At the PBEsol level, Al substituting for Ge in GeSi2N4 (P21/m) (1 in 4) shows a lattice constant a of 7.739 Å, a lattice constant b of 2.960 Å, a lattice constant c of 7.812 Å, a mean distance from the doped site to its 4 nearest neighbours of 1.839 Å and a change in volume per atom of 0.268 %. According to PBEsol, Zn substituting for Ni in MnFeNi6 (Fm-3m) (1 in 24) has a lattice constant a of 7.016 Å, a mean distance from the doped site to its 12 nearest neighbours of 2.506 Å and a change in volume per atom of 0.659 %. At the r2SCAN level, CoFe (P21/m) shows a lattice constant a of 2.456 Å, a lattice constant b of 4.005 Å and a lattice constant c of 4.698 Å. According to PBE, Ni at the Li position (Ni(Li)) in LiBC5 (Amm2, No. 38) (Ni doping level: 25%) has a lattice constant a of 3.761 Å, a lattice constant b of 7.632 Å, a lattice constant c of 4.438 Å, a mean distance from the doped site to its 12 nearest neighbours of 2.381 Å and a change in volume per atom of -2.332 %. According to PBE, an atomically thin sheet of Ga2TeSe has a lattice constant a of 3.981 Å, a mean distance to the nearest neighbour of 2.536 Å, a height between the outermost atoms of 4.903 Å and a mean distance from Se to its 3 nearest neighbours of 2.547 Å. According to PBE+D3(BJ), Cl substituting for Se (site 3 of 4) in InGa3Se4 (P3m1) (1 in 16) has a lattice constant a of 3.852 Å, a lattice constant c of 16.03 Å, a mean distance from the doped site to its 3 nearest neighbours of 2.614 Å and a change in volume per atom of 0.402 %. According to PBEsol, FeNiB2 (Amm2, No. 38) has a lattice constant a of 2.990 Å, a lattice constant b of 2.853 Å, a lattice constant c of 7.264 Å, a density of 7.297 g/cm³, a mean distance to the nearest neighbour of 1.950 Å and a shortest distance between two atoms of 1.823 Å. At the PBEsol level, TiTaAlC (P-3m1) shows a lattice constant a of 3.057 Å and a lattice constant c of 13.75 Å.